Crystal; Symmetry; System; Functional; Remark; Electron effective mass [electron masses]; measured
monoclinic NaCsI2O6; Pm, No. 6; -; DFT-PBEsol; -; 0.57; -
KAgO2; Pmmm; -3% biaxial strain in the (001) plane, other dimensions held; SCAN; -; 0.73; -
monoclinic Sc2O3; C2/m, No. 12; +2.4% shear deformation between [001] and [010]; DFT-r2SCAN; -; 2.57; -
C18H10Cl2O2Te2; P21/c; -; DFT (LDA); -; 3.02; -
rhombohedral PtN2O2; R-3m, No. 166; -; rev-vdW-DF2; -; 3.13; -
rhombohedral Al4C3; R-3m; -; DFT-HSE06; -; 0.34; -
cubic CO2; Pa-3, No. 205; -; HSEsol; -; 0.71; -
6H-SiC; P63mc; +0.75% shear strain between [1-100] and [11-20]; GFN1-xTB (tight binding); doubtful; 0.61; unstrained SiC (6H, P63mc): electron mass = 0.61 m_e
monoclinic HgLi2GeS3Se; Cm, No. 8; -; AM05; -; 0.20; -
rhombohedral PbLa2I2; R-3m, No. 166; under biaxial strain of +1% in the (001) plane; rev-vdW-DF2; -; 0.36; -
rhombohedral TiNBr; R-3m, No. 166; -; rev-vdW-DF2; -; 1.36; -
C16H11ClO; P1; -; HSE06+D3(BJ); doubtful; 5.55; -
tetragonal ZnAg2SiTe4; I-4, No. 82; -; vdW-DF-C09; -; 0.07; -
BiSe2; C2/m; +1.5% biaxial strain in the (001) plane; rev-vdW-DF2; doubtful; 0.19; -
monoclinic ScBr2I; C2/m, No. 12; -; r²SCAN+D3(BJ); -; 1.26; -
orthorhombic CuC2N3; Cmcm, No. 63; -; PBEsol+D3; -; 0.33; -
monoclinic C6Cl2N2S4; P21/c, No. 14; under biaxial strain of +2.4% in the (001) plane; r²SCAN+D4; doubtful; 1.65; -
ZrGeSiN4; Imma; -; DFT-PBEsol; -; 0.36; -
orthorhombic Al2PoTe2; Imm2, No. 44; -; DFT-r2SCAN; doubtful; 0.38; -
rhombohedral Al5As2Sb3; R3m, No. 160; -; r²SCAN+D3(BJ); -; 0.13; -
monoclinic LiYBaS3; P21/m, No. 11; -; DFT (LDA); -; 0.44; -
tetragonal SnBaO3; P4/mmm, No. 123; lattice parameters set to BaTiO3 values; DFT-PBEsol; -; 0.23; SnBaO3 (Pm-3m): electron mass = 0.4 m_e (film, 298 K, La-doped, epitaxial on (001) SrTiO3, from thermopower vs carrier density)
rhombohedral Bi2ZnK2Na2; R-3m, No. 166; -; DFT-HSE06; -; 0.16; -
tetragonal InCs2H5; P4/mmm, No. 123; +2% [110] uniaxial strain, lateral dimensions fixed; mTASK; doubtful: the differences between the cells may be largely numerical noise or rounding; 0.59; -